{"formula": "RbCs4At5", "sg": "No. 71", "xc": "r²SCAN+rVV10", "average net Bader charge per Cs atom [e]": 0.79, "average net Bader charge per Rb atom [e]": 0.82, "average net Bader charge per At atom [e]": -0.80}